Calculated properties

BaLaPt4 in F-43m, No. 216, (100) face by DFT (r2SCAN) => surface energy σ 0.9 J/m²
NaAlO2 in Cm by DFT (r2SCAN) => formation energy from the elements -2.8 eV per atom [lab value: NaAlO2 (Pna21): formation enthalpy = -1133 kJ/mol (298 K)]